α-Al2O3(0001) slab with a fluorinated surface holding 15.3 F per nm², reaction AlH2* + F* → Al vacancy + AlH2F(g) at a top Al atom (originally bonded to 3 O and 3 F), 1.37 nm² cell by rev-vdW-DF2//r²SCAN+rVV10 (remark: not checked against measurements) -> desorption energy (E_des) of the etch product 3.30 eV
chlorine-terminated m-HfO2(-111) with a Cl surface density of 9.2 nm⁻², reaction Hf(OCH3)* + 3 Cl* → Hf vacancy + HfCl3(OCH3)(g) at a top Hf atom (originally bonded to 4 O and 3 Cl), 1.31 nm² cell by ωB97M-V//r²SCAN+rVV10 (remark: not checked against measurements; includes the strain of a crowded layer; may include a rearrangement of the surface) -> desorption energy (E_des) of the etch product 2.46 eV
AlF3 in amorphous form, reaction Al(CH3)* + 2 F* → Al vacancy + AlF2(CH3)(g) at a top Al atom (originally bonded to 5 F), 1.39 nm² cell by r²SCAN+rVV10 (remark: not checked against measurements; one site of one small amorphous model) -> desorption energy (E_des) of the etch product 4.20 eV
fluorinated monoclinic ZrO2(-111), with 18.0 F per nm², reaction Zr(C2H5)4* → Zr vacancy + Zr(C2H5)4(g) at a top Zr atom (originally bonded to already come out onto the surface, 6.4 Å from its site, and has 6 F), in a rebuilt form of the surface, 1.33 nm² cell by r²SCAN+rVV10 (remark: not checked against measurements; includes a rearrangement of the surface; the surface has many rebuilt forms, and lower ones may exist; the surface is metastable, as it has a lower form) -> desorption energy (E_des) of the etch product 2.02 eV
β-ZrF4 (100) surface, reaction Zr(OCH3)* + 3 F* → Zr vacancy + ZrF3(OCH3)(g) at a top Zr atom (originally bonded to 6 F), 1.54 nm² cell by ωB97M-V//r²SCAN+rVV10 (remark: not checked against measurements) -> desorption energy (E_des) of the etch product 3.90 eV
bare wurtzite ZnO(10-10), reaction ZnCl2(PMe3)* + 2 H* (on O) → Zn vacancy holding 2 H + ZnCl2(PMe3)(g) at a top Zn atom (originally bonded to 3 O), 1.34 nm² cell by RPBE//r²SCAN+rVV10 (remark: not checked against measurements; a state may be metastable) -> desorption energy (E_des) of the etch product 1.44 eV
unmodified β-Ga2O3(010) surface, reaction GaCl3(py)* + 3 H* (on O) → Ga vacancy holding 3 H + GaCl3(py)(g) (py = pyridine) at a top Ga atom (originally bonded to 3 O), 1.37 nm² cell by rev-vdW-DF2//r²SCAN+rVV10 (remark: not checked against measurements; a state may be metastable; the surface is metastable, as it has a lower form) -> desorption energy (E_des) of the etch product 2.55 eV
HfF4 in amorphous form, reaction Hf(hfac)* + 3 F* → Hf vacancy + HfF3(hfac)(g) at a top Hf atom (originally bonded to 6 F), 1.39 nm² cell by HSE06-D3(BJ)//r²SCAN+rVV10 (remark: not checked against measurements; one site of one small amorphous model) -> desorption energy (E_des) of the etch product 3.22 eV